First-principles data

1. Ni6GeSi5 (space group Pmm2), (001) biaxial strain, ε = -2.4%: PBEsol density of states within about 0.4 eV of the Fermi level 0.277 states/eV per atom, energy relative to the unstrained cell 13.96 meV/atom, mean in-plane stress, positive in tension -7.758 GPa
2. GeSi8C3 (space group Cm), uniaxial strain ∥ [001]: +2%: AM05 density of states within about 0.4 eV of the Fermi level 0.146 states/eV per atom
3. MgCuAl4O8 (space group F-43m): PW91 (remark: doubtful) density of states within about 0.4 eV of the Fermi level 0.235 states/eV per atom, spin polarisation near the Fermi level -77.70 %
4. In6GaTe6Se (space group R3m), (0001) biaxial strain, ε = +1%: PBEsol density of states within about 0.4 eV of the Fermi level 0.408 states/eV per atom, mean in-plane stress, positive in tension 0.609 GPa
5. V4AlC3 MAX phase (space group P6_3/mmc), (0001) biaxial strain, ε = +1.5%: PBE density of states within about 0.4 eV of the Fermi level 0.459 states/eV per atom, energy relative to the unstrained cell 6.425 meV/atom, mean in-plane stress, positive in tension 6.870 GPa
6. TiVSi (space group R3m), pressurized to 12 GPa: r2SCAN density of states within about 0.4 eV of the Fermi level 0.779 states/eV per atom
7. NbReS2Te2 (space group Pmn2_1), (001) biaxial strain, ε = +2.4%: r²SCAN+rVV10 density of states within about 0.4 eV of the Fermi level 0.391 states/eV per atom
8. HfZr2MoF12 (space group R-3m): PBE density of states within about 0.4 eV of the Fermi level 0.592 states/eV per atom
9. Ni8In3Bi (space group P-6m2), pressurized to 3 GPa: PBEsol density of states within about 0.4 eV of the Fermi level 0.737 states/eV per atom
10. Pd6Si2Ge (space group P-6): PBE density of states within about 0.4 eV of the Fermi level 0.210 states/eV per atom
11. Hf2NbN3 (space group Cmcm): PBEsol density of states within about 0.4 eV of the Fermi level 0.366 states/eV per atom, energy relative to the I4/mmm order 4.957 meV/atom
12. HfVAlC (space group P-6m2), P3m1 order with 0% unlike pairs: PBE density of states within about 0.4 eV of the Fermi level 0.502 states/eV per atom, energy relative to the P-3m1 order with 0% unlike pairs 5.635 meV/atom
13. ordered Ta0.5Nb0.5O2 (space group Pmmm): r²SCAN+rVV10 density of states within about 0.4 eV of the Fermi level 0.388 states/eV per atom
14. TiTa2Al9 (space group Fmmm), +1% biaxial strain in the (001) plane: r2SCAN density of states within about 0.4 eV of the Fermi level 0.250 states/eV per atom, energy relative to the unstrained cell 3.290 meV/atom, mean in-plane stress, positive in tension 3.314 GPa
15. Fe2AlO4 (space group Imma), on the lattice of V2AlO4: PBEsol density of states within about 0.4 eV of the Fermi level 0.662 states/eV per atom, spin polarisation near the Fermi level -93.34 %, largest spin moment on one atom 3.591 μB
16. Pt4Pd3NiSi8 (space group Pm), (001) biaxial strain, ε = +3%: TPSS density of states within about 0.4 eV of the Fermi level 0.307 states/eV per atom